Compound & Space group & Theory & Remark & ΔE$_{f}$ [eV per atom] \\
\hline
Pb$_{4}$SSe$_{2}$Te & P2/m & r2SCAN+rVV10 & - & -0.62 \\
SnZr$_{4}$C$_{2}$Sb & P-6m2 & mBEEF & - & -0.90 \\
VSn$_{3}$S$_{7}$Te & P3m1 & PET-OMat-S (machine-learned potential) & doubtful: it includes the strain energy of another functional's geometry & -0.41 \\
sodium aluminum iodide (NaAlI$_{4}$) & I-4 & PET-OMat-S (machine-learned potential) & - & -1.03 \\
Mn$_{8}$B$_{3}$C & P422 & DFT-r2SCAN & - & 0.00 \\
Ga$_{3}$Ru & P4$_{2}$/mnm & DFT-r2SCAN & - & -0.40 \\
TlPdTiLi & F-43m & DFT-PBEsol & - & -0.34 \\
AlBiSe$_{3}$ & R3m & rVV10 & - & -0.52 \\
TiMo5Ir2 & P-4m2 & MACE-MPA-0 (machine-learned potential) & - & -0.22 \\
Sn$_{4}$AuNi & P4/mmm & DFT-PBEsol & - & -0.17 \\
CdZnFe$_{2}$Ti$_{8}$ & I4/mmm & DFT-HSE06 & - & -0.03 \\
ZnMg$_{4}$Se$_{5}$ & R3m & vdW-DF-cx & doubtful: it includes the strain energy of another functional's geometry & -1.12 \\
Al$_{5}$N$_{2}$As$_{2}$Sb & R3m & DFT-PBEsol & - & -0.30 \\
In$_{2}$Zr$_{2}$Sc$_{4}$ON & I4/mmm & MS-PBEl & - & -1.20 \\
Mg2TeS & Cm & DFT-PBEsol & - & -1.09 \\
Nb2CN & Pmmn & DFT-r2SCAN & - & -0.93 \\
CuC$_{4}$N$_{3}$ & Ima2 & r2SCAN+rVV10 & doubtful: it includes the strain energy of another functional's geometry & 0.38 \\
AcLaTl2Se3S & Pm & SG4 & - & -1.37 \\
GaCd$_{2}$NaO$_{4}$ & I-42m & DFT-r2SCAN & - & -1.60 \\
Al$_{2}$CaTe$_{4}$ & P4/nbm & optPBE-vdW & - & -0.83 \\
NbMo & Pm-3m & DFT-HSE06 & doubtful: it includes the strain energy of another functional's geometry & -0.15 \\
V2SSeTe2 & R3m & r2SCAN+rVV10 & doubtful: it includes the strain energy of another functional's geometry & -0.68 \\
AlInSrTe$_{2}$Se$_{2}$ & Pnc2 & DFT-r2SCAN & - & -1.14 \\
Zr2TiMo3N6 & P312 & DFT-PBEsol & - & -1.09 \\
ZnAuYLa & F-43m & DFT-PBEsol & - & -0.52 \\
In$_{2}$AgPS$_{2}$ & I-4m2 & DFT-HSE06 & doubtful: it includes the strain energy of another functional's geometry & -0.46 \\
Pb2Cd2SeSTe2 & Pm & DFT-r2SCAN & - & -0.55 \\
ZrRb$_{2}$ClI$_{5}$ & I4mm & DFT (LDA) & - & -1.64 \\
Cd$_{2}$Ca$_{2}$SiGe & Imma & DFT-PBEsol & - & -0.42 \\
BiSe2 & P-1 & rVV10 & - & -0.25 \\
Ag$_{3}$MnCa$_{2}$Ge$_{4}$ & C222 & DFT-PBEsol & - & -0.33 \\
Ba2YK5S6 & C2/m & WC & doubtful: it includes the strain energy of another functional's geometry & -1.44 \\